{"compound": "antiperovskite Sc3AlC", "space_group": "Pm-3m", "method": "hybrid DFT (HSE06)", "remark": "doubtful: the average over energy may be far from the value at the Fermi level itself, and can even change the other way", "DOS near EF (about ±0.4 eV) [states/eV per atom]": 0.140}
{"compound": "SnAu", "space_group": "P-6m2", "method": "HSE12s", "calculated bandgap [eV]": 0.00, "expt.": "SnAu (B8_1, P63/mmc): band gap = 0 eV (a metal, no gap)"}
{"compound": "FeBiB₂O₆", "space_group": "R-3", "system": "keeping the YFeB₂O₆ lattice", "method": "DFT (r2SCAN)", "largest on-site spin moment [μ_B]": 4.096}
{"compound": "PtZr₂S₆", "space_group": "P-3m1", "method": "LAK", "mh* (harmonic average over directions) [m0]": 1.158}